Task: estimate the rev-vdW-DF2 result for the band of the O-H stretch of weakly hydrogen-bonded OH bonded to Si (the higher in wavenumber of 2 such; 2 modes per cell) at the reacting site before the step O-H* + SiMe2(NMe2)2 → O-SiMe2(NMe2)* + HNMe2 on α-cristobalite SiO2(101) with a single-silanol density of 4.9 nm⁻² (1.6 nm² supercell) (remark: such values missed their lab check in r2SCAN+rVV10).
Answer: harmonic band position averaged over modes with intensities as weights 3622 cm⁻¹